DFT results

Calculations on stannite Cu₂CdGeSe₄ [I4̄2m] with r2SCAN yield a crystal density of 5.65 g cm⁻³, a ΔE vs. competing phases of 3 meV atom⁻¹ and an E_coh per atom of 3.27 eV per atom. As measured, Cu2CdGeSe4 (I-42m) has a density of 5.45 g/cm³ (α, stannite type). Calculations on tetragonal SrCaSb [I4/mmm] (spin polarisation off) with r2SCAN yield a crystal density of 3.99 g cm⁻³ and an E_coh per atom of 3.26 eV per atom. With PBE, we obtain for rhombohedral KMnCrCl₆ [R3] a crystal density of 2.64 g cm⁻³, a ΔE vs. competing phases of 91 meV atom⁻¹ and an E_coh per atom of 3.21 eV per atom. With r2SCAN, we obtain for NaLi2Bi [Fm-3m] a crystal density of 4.85 g cm⁻³ and an E_coh per atom of 2.23 eV per atom.